Formula	Symmetry	System	Theory	Density of states N(E) averaged over approximately E$_{F}$ ± 0.4 eV [states/eV per atom]
Ru$_{3}$NiAl$_{4}$ intermetallic	I4/mmm	neutral aluminum vacancy (V$_\text{Al}$), supercell of 32 atoms	r²SCAN	0.577